Computed values

W2MoTe6 (C2/m)
functional: r2SCAN+rVV10
calculated density: 8.693 g/cm³
mean nearest-neighbour (NN) spacing: 2.680 Å
lattice parameter a: 17.70 Å
lattice constant b: 3.517 Å
c: 8.297 Å
interaxial angle β in the conventional cell: 114.6 deg

C9H8BrNO2 (P-1)
functional: HSE06+D3
calculated energy gap: 2.86 eV

PdIn5 (P4/mmm), -0.75% uniaxial strain along [110]
functional: DFT (r2SCAN)
volume per atom: 25.1 Å^3/atom

VRuCoGa (P4mm)
functional: PBEsol+DMFT
maximum dynamically screened moment of a d shell in the paramagnetic state: 0.479 μB
max. instantaneous d moment: 1.822 μB
quasiparticle mass enhancement: 1.571

Ni5GaAs (P4/mmm), lattice parameters set to Ni5MgAs values
functional: LAK
DOS near EF (about ±0.2 eV): 0.277 states/eV per atom

Cu7Pb (I4/mmm)
functional: MACE-MPA-0 (machine-learned potential)
bulk modulus K: 104 GPa

LaYFe2CSi2 (Cm), -1.2% [010] uniaxial strain
functional: hybrid DFT (HSE06)
calculated energy gap: 0.00 eV

CoCu8 (I4/mmm)
functional: DFT (PBEsol)
magnetic moment per atom: 0.12 μB/atom

Co2PdFe4 (I4mm), +1.6% biaxial strain in the (110) plane, other dimensions held
functional: DFT (r2SCAN)
calculated energy gap: 0.00 eV

RuGe2 (I4/mcm)
functional: DFT (r2SCAN)
calculated density: 8.789 g/cm³
mean nearest-neighbour (NN) spacing: 2.547 Å
lattice parameter a: 5.797 Å
c: 5.539 Å
average of the 15 shortest interatomic distances from the Ge site: 2.992 Å

Cs2SrTe2O8 (R-3m), lattice parameters set to Cs2SrSe2O8 values
functional: DD-RSH-CAM
calculated energy gap: 7.02 eV

Hf8Co4SnSb3 (Cm)
functional: PBEsol+DMFT
maximum dynamically screened moment of a d shell in the paramagnetic state: 0.131 μB
max. instantaneous d moment: 1.437 μB
quasiparticle mass enhancement: 1.106